Calculated properties

regular Si–Si bond with an extra H near the interface of SiO2 on Si0.25Ge0.75(001) at its own relaxed lattice constant, 0.7 angstroms inside the Si0.25Ge0.75 from interface 2
functional: r2SCAN
remark: one site in one model; shallow levels aren't counted; the passivant doesn't stay bonded at the defect; the defect moves or rebonds away from this site; its rebonding leaves an atom further out short of a bond
stable charge with the Fermi level at the VBM of Si0.25Ge0.75: 1 e
stable charge with the Fermi level at the CBM of Si0.25Ge0.75: -1 e